formula, symmetry, case, theory, remark, result
Sr3(BO3)2, R-3c, (0001) surface, r2SCAN, -, H2O adsorption energy at a metal or metalloid cation site -0.84 eV; CO adsorption energy at a metal or metalloid cation site -0.25 eV; adsorption energy difference (CO minus H2O) at a metal or metalloid cation site 0.59 eV
MnWO4, P2/c, (010) surface, r2SCAN, -, H2O adsorption energy at a metal or metalloid cation site -0.80 eV; CO adsorption energy at a metal or metalloid cation site -0.36 eV; adsorption energy difference (CO minus H2O) at a metal or metalloid cation site 0.45 eV
melilite-type Sr2CoGe2O7(001), -, on: cation, r²SCAN+U, with the H2O split, H2O adsorption energy at a metal or metalloid cation site -1.71 eV; adsorption energy difference (H2O minus NH3) at a metal or metalloid cation site -0.88 eV
zinc chromite(100), Fd-3m, -, r²SCAN+U, -, H2O adsorption energy at a metal or metalloid cation site -1.45 eV; NH3 adsorption energy at a metal or metalloid cation site -1.47 eV; adsorption energy difference (H2O minus NH3) at a metal or metalloid cation site 0.01 eV
BaCaVO(PO4)2(10-2), P2_1/c, -, r²SCAN+U, -, H2O adsorption energy at a metal or metalloid cation site -0.93 eV; CO adsorption energy at a metal or metalloid cation site -0.34 eV; adsorption energy difference (CO minus H2O) at a metal or metalloid cation site 0.59 eV
Fe5O7, Cm, (010) surface, r²SCAN+U, with the H2O split, H2O adsorption energy at a metal or metalloid cation site -1.82 eV; adsorption energy difference (CO minus H2O) at a metal or metalloid cation site 1.22 eV
M′-samarium orthotantalate(010), -, -, r2SCAN, -, H2O adsorption energy at a metal or metalloid cation site -1.01 eV; NH3 adsorption energy at a metal or metalloid cation site -1.03 eV; adsorption energy difference (H2O minus NH3) at a metal or metalloid cation site 0.02 eV
wolframite-type manganese(II) molybdate(010), P2/c, -, r²SCAN+U, -, H2O adsorption energy at a metal or metalloid cation site -0.80 eV; CO adsorption energy at a metal or metalloid cation site -0.34 eV; adsorption energy difference (CO minus H2O) at a metal or metalloid cation site 0.46 eV
perovskite lutetium chromite(100), -, on: cation, r²SCAN+U, with the H2O split, H2O adsorption energy at a metal or metalloid cation site -2.47 eV; adsorption energy difference (CO minus H2O) at a metal or metalloid cation site 1.74 eV
wurtzite manganous oxide(10-10), -, -, r²SCAN+U, -, H2O adsorption energy at a metal or metalloid cation site -1.10 eV; CO adsorption energy at a metal or metalloid cation site -0.51 eV; adsorption energy difference (CO minus H2O) at a metal or metalloid cation site 0.59 eV
TiV3O9(010), Cc, -, r²SCAN+U, -, H2O adsorption energy at a metal or metalloid cation site -1.18 eV; NH3 adsorption energy at a metal or metalloid cation site -1.61 eV; adsorption energy difference (H2O minus NH3) at a metal or metalloid cation site 0.44 eV
Ba2HfO4(001), I4/mmm, -, r2SCAN, with the H2O split, H2O adsorption energy at a metal or metalloid cation site -1.40 eV; adsorption energy difference (H2O minus NH3) at a metal or metalloid cation site -0.84 eV
Fe11O12(20-1), P-1, -, r²SCAN+U, -, H2O adsorption energy at a metal or metalloid cation site -0.69 eV; CO adsorption energy at a metal or metalloid cation site -0.52 eV; adsorption energy difference (CO minus H2O) at a metal or metalloid cation site 0.17 eV
rhombohedral PbNb2O6, R3m, (11-20) surface, r2SCAN, -, H2O adsorption energy at a metal or metalloid cation site -0.92 eV
Y3MoO7(011), C222_1, -, r²SCAN+U, -, H2O adsorption energy at a metal or metalloid cation site -1.02 eV; NH3 adsorption energy at a metal or metalloid cation site -0.91 eV; adsorption energy difference (H2O minus NH3) at a metal or metalloid cation site -0.10 eV
NaAgGa2O4(100), I-4, -, r2SCAN, with the H2O split, H2O adsorption energy at a metal or metalloid cation site -1.56 eV; adsorption energy difference (CO minus H2O) at a metal or metalloid cation site 0.69 eV
Pb3GeO5, P21, (101) surface, r2SCAN, -, H2O adsorption energy at a metal or metalloid cation site -0.72 eV; NH3 adsorption energy at a metal or metalloid cation site -0.65 eV; adsorption energy difference (H2O minus NH3) at a metal or metalloid cation site -0.08 eV
scandium(III) oxide(01-12), R-3c, -, r2SCAN, with the H2O split, H2O adsorption energy at a metal or metalloid cation site -1.40 eV; adsorption energy difference (H2O minus NH3) at a metal or metalloid cation site -0.32 eV
LuWO4(010), P2/c, -, r²SCAN+U, with the H2O split, H2O adsorption energy at a metal or metalloid cation site -1.23 eV; adsorption energy difference (H2O minus NH3) at a metal or metalloid cation site -0.11 eV
TlCrO3, Pnma, (121) surface, r²SCAN+U, with the H2O split, H2O adsorption energy at a metal or metalloid cation site -1.58 eV; adsorption energy difference (H2O minus NH3) at a metal or metalloid cation site -0.08 eV
Wadsley–Roth Nb9VO25(100), -, -, r2SCAN, -, H2O adsorption energy at a metal or metalloid cation site -0.93 eV; NH3 adsorption energy at a metal or metalloid cation site -1.19 eV; adsorption energy difference (H2O minus NH3) at a metal or metalloid cation site 0.26 eV
HoVO3, Pnma, (121) surface, r²SCAN+U, with the H2O split, H2O adsorption energy at a metal or metalloid cation site -1.83 eV; adsorption energy difference (CO minus H2O) at a metal or metalloid cation site 0.97 eV
Y3CoO6(110), Cmc2_1, -, r²SCAN+U, with the H2O split, H2O adsorption energy at a metal or metalloid cation site -1.85 eV; adsorption energy difference (H2O minus NH3) at a metal or metalloid cation site -0.80 eV
fergusonite lutetium orthoniobate(010), C2/c, -, r2SCAN, -, H2O adsorption energy at a metal or metalloid cation site -0.99 eV; NH3 adsorption energy at a metal or metalloid cation site -1.03 eV; adsorption energy difference (H2O minus NH3) at a metal or metalloid cation site 0.05 eV